Simulation summary

GaTa2C MAX phase, uniaxial strain ∥ [1-100]: +1.2% by DFT-HSE06 => density of states within about 0.2 eV of the Fermi level 0.311 states/eV per atom, energy relative to the unstrained cell 2.021 meV/atom, uniaxial stress, positive in tension 3.533 GPa